{"formula": "ZnO", "sg": "F-43m", "case": "-2.4% uniaxial strain along [110]", "measured": "unstrained ZnO (4-coordinated): bulk modulus = 142.6 GPa", "xc": "DFT-PBEsol", "bulk modulus [GPa]": 151}